Computed values

compound	case	functional	remark	result
low-density amorphous InGaZnO$_4$ (5.53 g/cm³)	O atom (bonded to 1 Ga and 2 Zn; to 1 Ga and 3 Zn without the defect; 2.96 Å from the defect) at interstitial H (charge -1; as a hydroxyl; nearest metals Ga at 2.3 Å, Zn at 2.4 Å, Zn at 2.7 Å, Ga at 2.8 Å and In at 2.9 Å)	HSE06 on r2SCAN geometries	such values missed their lab check; a learned potential made the glass; metals trap two of the electrons, and in HSE06 such forms are almost never as stable as charge +1	¹⁷O C_Q 4.86 MHz
amorphous In-Zn mixed oxide with a molar In-to-Zn ratio of 1:3	O atom (bonded to 2 In and 1 Zn; to 3 In and 1 Zn without the defect; 3.66 Å from the defect) at interstitial H (charge -1; as a hydroxyl; nearest metals Zn at 2.4 Å, Zn at 2.4 Å, In at 2.5 Å, In at 2.6 Å and Zn at 3.4 Å)	LAK on r2SCAN geometries	such values missed their lab check; a learned potential made the glass; it may ionize in a larger cell; metals trap two of the electrons, and in HSE06 such forms are almost never as stable as charge +1	¹⁷O C_Q 5.01 MHz
amorphous In-Ga oxide (In:Ga = 1:1)	O atom (bonded to 3 In and 1 Ga; 2.85 Å from the defect) at an O vacancy holding two H (charge +2; as one H on metal and a hydroxyl; the missing O was bonded to 1 In and 2 Ga; nearest metals Ga at 1.6 Å, In at 2.1 Å, Ga at 2.7 Å, Ga at 3.0 Å and In at 3.2 Å)	LAK on r2SCAN geometries	such values missed their lab check; a learned potential made the glass; the sign means little, as η is near 1	¹⁷O C_Q 2.45 MHz
amorphous Ga-Zn mixed oxide with a molar Ga-to-Zn ratio of 5:1	O atom (bonded to 3 Ga at 1.83 to 1.91 Å), undefected host, quenched structure no. 2	HSE06 on r2SCAN geometries	such values missed their lab check; a learned potential made the glass	¹⁷O C_Q 6.04 MHz
amorphous Ga-Zn mixed oxide with a molar Ga-to-Zn ratio of 1:1	O atom (bonded to 1 Ga and 2 Zn; 3.45 Å from the defect) at an O vacancy holding one H (charge +1; as H on metal; the missing O was bonded to 2 Ga and 2 Zn; nearest metals Ga at 1.8 Å, Zn at 2.0 Å, Ga at 2.5 Å, Zn at 2.7 Å and Zn at 2.9 Å)	HSE06 on r2SCAN geometries	such values missed their lab check; a learned potential made the glass	¹⁷O C_Q 4.94 MHz
amorphous In-Ga-Zn oxide (In:Ga:Zn = 1:3:2)	O atom (bonded to 2 Ga and 1 Zn at 1.85 to 1.88 Å), defect-free, quenched sample 2	r2SCAN with semicore states	such values missed their lab check; a learned potential made the glass	¹⁷O C_Q 5.29 MHz
amorphous In-Zn mixed oxide with a molar In-to-Zn ratio of 2:1	O atom (bonded to 3 In and 1 Zn at 1.91 to 2.27 Å), undefected host, quenched structure no. 2	r2SCAN with semicore states	such values missed their lab check; a learned potential made the glass	¹⁷O C_Q -1.78 MHz
amorphous In-Ga mixed oxide with a molar In-to-Ga ratio of 3:1	O atom (bonded to 2 In and 1 Ga; to 3 In and 1 Ga without the defect; 3.85 Å from the defect) at interstitial H (charge +1; as a hydroxyl; nearest metals In at 2.5 Å, In at 2.7 Å, In at 2.7 Å, In at 2.9 Å and In at 3.0 Å)	r2SCAN meta-GGA	such values missed their lab check; a learned potential made the glass; includes a lasting rearrangement of the glass	¹⁷O C_Q 5.30 MHz; quadrupole asymmetry parameter η 0.46